Computed values

[rev-vdW-DF2] chemisorbed O atom on cyclopentadienyl-modified Mo(110) (1.7 ligands/nm²), 1.75 nm² cell: sum of net atomic Bader charges over the adsorbate = -1.10 e, change in work function due to adsorption = 0.07 eV, highest harmonic vibrational frequency of the adsorbate = 483 cm⁻¹
[rev-vdW-DF2] Ru(Me-amd)(CO) adsorbed on Ru(0001), Me-amd: N,N'-dimethylacetamidinate: sum of net atomic Bader charges over the adsorbate = -0.53 e, ΔΦ upon adsorption (1 adsorbate per 1.02 nm²) = -1.28 eV, highest harmonic vibrational frequency of the adsorbate = 3097 cm⁻¹